Q: What does PBEsol+SOC give for a 2D slab of GeSe$_2$Sn (remark: doubtful)?
A: The conduction band minimum below the vacuum level is 3.77 eV.

Task: estimate the DFT (PBEsol) result for a sheet of Sb2O2ClBr (+4.8% uniaxial strain in its plane, at right angles to a shortest lattice vector, other dimensions held).
Answer: conduction band minimum below the vacuum level 4.90 eV

Q: What does DFT (r2SCAN) give for a sheet of WMoS4?
A: The conduction band minimum below the vacuum level is 4.21 eV.

Task: estimate the DFT (LDA) result for a 2D slab of GeO$_2$Sn.
Answer: conduction band minimum below the vacuum level 2.84 eV

Task: estimate the DFT (LDA) result for a 2D slab of Bi$_2$GeTe$_4$.
Answer: conduction band minimum below the vacuum level 4.30 eV

Task: estimate the DFT (PBEsol) result for a 2D slab of CdCl$_4$Zn.
Answer: conduction band minimum below the vacuum level 3.62 eV

Task: estimate the DFT (PBEsol) result for a 2D slab of PbCl$_2$ (lead chloride).
Answer: conduction band minimum below the vacuum level 4.30 eV

Q: What does DFT (LDA) give for a 2D slab of AsClTe?
A: The conduction band minimum below the vacuum level is 4.51 eV.

Task: estimate the DFT (PBE) result for a 2D slab of GeSe (germanium selenide) (+2% in-plane uniaxial strain perpendicular to the shortest lattice vector, other dimensions fixed).
Answer: conduction band minimum below the vacuum level 3.37 eV

Task: estimate the DFT (PBEsol) result for a sheet of Hf2SnS3Se3 (-3% biaxial strain in its plane) (remark: doubtful).
Answer: conduction band minimum below the vacuum level 5.59 eV

Q: What does HSE06@PBE give for a 2D slab of Bi$_3$Ge$_2$SbTe$_8$ (biaxially strained in plane by -1.5%)?
A: The conduction band minimum below the vacuum level is 3.65 eV.

Task: estimate the RPBE result for a sheet of BiAsSe2Te (remark: doubtful).
Answer: conduction band minimum below the vacuum level 4.65 eV

Q: What does DFT (PBE) give for a 2D slab of GeO (germanium monoxide)?
A: The conduction band minimum below the vacuum level is 2.83 eV.

Q: What does DFT (PBE) give for a 2D slab of Hf$_2$Se$_6$Zr?
A: The conduction band minimum below the vacuum level is 5.04 eV.

Task: estimate the TPSS result for a 2D slab of Mo$_2$S$_6$W (biaxially strained in plane by +2.4%).
Answer: conduction band minimum below the vacuum level 4.68 eV

Task: estimate the r2SCAN+rVV10 result for a 2D slab of GeSb$_2$Te$_4$ (GST124) (remark: doubtful).
Answer: conduction band minimum below the vacuum level 4.74 eV

Q: What does DFT (PBE) give for a sheet of AsP?
A: The conduction band minimum below the vacuum level is 3.90 eV.

Q: What does DFT (PBE) give for a 2D slab of GaS (gallium(II) sulfide) (+1% in-plane uniaxial strain perpendicular to the shortest lattice vector, other dimensions fixed)?
A: The conduction band minimum below the vacuum level is 4.03 eV.

Q: What does DFT (PBEsol) give for a sheet of Hf2S2SeTe (+1.2% biaxial strain in its plane)?
A: The conduction band minimum below the vacuum level is 4.89 eV.

Task: estimate the hybrid DFT (HSE06) result for a sheet of SnPt2S6.
Answer: conduction band minimum below the vacuum level 4.41 eV

Q: What does RPBE give for a 2D slab of CrGeTe$_3$ (chromium germanium telluride)?
A: The conduction band minimum below the vacuum level is 4.47 eV.

Q: What does DFT (PBEsol) give for a 2D slab of Al$_8$SSe$_5$Te$_2$?
A: The conduction band minimum below the vacuum level is 3.93 eV.

Task: estimate the DFT (PBE) result for a 2D slab of InS (indium monosulfide) (biaxially strained in plane by +0.5%).
Answer: conduction band minimum below the vacuum level 3.78 eV

Q: What does DFT (PBEsol) give for a 2D slab of O$_2$PbSn (uniaxial strain of +1.5% parallel to the shortest primitive vector) (remark: doubtful)?
A: The conduction band minimum below the vacuum level is 3.15 eV.

Task: estimate the WC result for a 2D slab of GeS$_4$Sn (-2% in-plane uniaxial strain perpendicular to the shortest lattice vector).
Answer: conduction band minimum below the vacuum level 5.95 eV

Q: What does DFT (PBE) give for a sheet of Ge3S4Se2 (on the lattice of Sn3S4Se2) (remark: doubtful)?
A: The conduction band minimum below the vacuum level is 5.81 eV.

Task: estimate the LDA+U result for a sheet of CdZnI4.
Answer: conduction band minimum below the vacuum level 4.15 eV

Task: estimate the DFT (PBE) result for a 2D slab of Ge$_2$S$_3$Se$_5$Sn$_2$ (biaxially strained in plane by -2.4%) (remark: doubtful).
Answer: conduction band minimum below the vacuum level 5.29 eV

Q: What does HSE06@PBE give for a sheet of As2Se3?
A: The conduction band minimum below the vacuum level is 4.31 eV.

Task: estimate the PBE0@PBE result for a 2D slab of Ga$_4$S$_2$SeTe (biaxially strained in plane by +4%) (remark: doubtful).
Answer: conduction band minimum below the vacuum level 4.20 eV

Q: What does DFT (r2SCAN) give for a 2D slab of PtS$_4$Sn (uniaxial strain of +3% parallel to the shortest primitive vector)?
A: The conduction band minimum below the vacuum level is 5.01 eV.

Task: estimate the DFT (PBE) result for a 2D slab of BiS$_6$Sb$_3$ (+2% in-plane uniaxial strain perpendicular to the shortest lattice vector, other dimensions fixed) (remark: doubtful).
Answer: conduction band minimum below the vacuum level 3.84 eV